DFT results

BaZnIrO5 (space group C2/c) by DFT (r2SCAN) → cell volume per atom 13.9 Å³ per atom